Computed values

r2SCAN meta-GGA run on Ca2Ag6Sn (space group C2/m) finished: density of electronic states at ε_F = 0.30 per eV per atom
r2SCAN meta-GGA run on rhombohedral Rh2IrPt (space group R-3m, No. 166) finished: density of electronic states at ε_F = 1.23 per eV per atom
r2SCAN meta-GGA run on orthorhombic Mg2Ag5Al5 (space group Pmmm, No. 47) finished: density of electronic states at ε_F = 0.29 per eV per atom
r2SCAN meta-GGA run on trigonal BaLaZn2Si2 (space group P-3m1, No. 164) finished: density of electronic states at ε_F = 0.57 per eV per atom
r2SCAN meta-GGA run on orthorhombic ZrCo5Zn7 (space group Imm2, No. 44) finished: density of electronic states at ε_F = 0.47 per eV per atom
r²SCAN+rVV10 run on La3SnS6 (space group Cmc21) finished: density of electronic states at ε_F = 0.13 per eV per atom
r2SCAN meta-GGA run on BaBe13 (space group Fm-3c) finished: density of electronic states at ε_F = 0.11 per eV per atom
r2SCAN meta-GGA run on monoclinic Ni2Zn (space group P2/m, No. 10) finished: density of electronic states at ε_F = 0.74 per eV per atom
r2SCAN meta-GGA run on orthorhombic SrNi2Al5 (space group Immm, No. 71) finished: density of electronic states at ε_F = 0.31 per eV per atom
r2SCAN meta-GGA run on orthorhombic HfTi2Al3 (space group Cmmm, No. 65) finished: density of electronic states at ε_F = 0.61 per eV per atom
r2SCAN meta-GGA run on hexagonal Sr2Zn2SnSi (space group P-6m2, No. 187) finished: density of electronic states at ε_F = 0.23 per eV per atom
r2SCAN meta-GGA run on tetragonal Ni2CoAl (space group I4/mmm, No. 139) finished: density of electronic states at ε_F = 0.40 per eV per atom
r2SCAN meta-GGA run on orthorhombic NiCuSn2 (space group Pmma, No. 51) finished: density of electronic states at ε_F = 0.43 per eV per atom
r2SCAN meta-GGA run on monoclinic Mg2CuGa2 (space group C2/m, No. 12) finished: density of electronic states at ε_F = 0.33 per eV per atom
r2SCAN meta-GGA run on tetragonal La2MnZnN (space group P4/mmm, No. 123) finished: density of electronic states at ε_F = 0.29 per eV per atom
r2SCAN meta-GGA run on orthorhombic La3HfN4 (space group Cmmm, No. 65) finished: density of electronic states at ε_F = 0.19 per eV per atom
r2SCAN meta-GGA run on Cu2InGa2 (space group P63/mmc) finished: density of electronic states at ε_F = 0.36 per eV per atom
r2SCAN meta-GGA run on triclinic AgPt(PO4)2 (space group P-1, No. 2) finished: density of electronic states at ε_F = 0.27 per eV per atom
r2SCAN meta-GGA run on La8CoIn2 (space group C2/m) finished: density of electronic states at ε_F = 0.91 per eV per atom
r2SCAN meta-GGA run on MnIr3 (space group I4/mmm) finished: density of electronic states at ε_F = 0.88 per eV per atom
r2SCAN meta-GGA run on orthorhombic Na2Au2Zn (space group Immm, No. 71) finished: density of electronic states at ε_F = 0.29 per eV per atom
r2SCAN meta-GGA run on orthorhombic ZrSi2 (space group Pnma, No. 62) finished: density of electronic states at ε_F = 0.13 per eV per atom
r2SCAN meta-GGA run on tetragonal Ti4WAu3 (space group P4/mmm, No. 123) finished: density of electronic states at ε_F = 0.88 per eV per atom
r2SCAN meta-GGA run on tetragonal CaRh4P2 (space group P42/mnm, No. 136) finished: density of electronic states at ε_F = 0.45 per eV per atom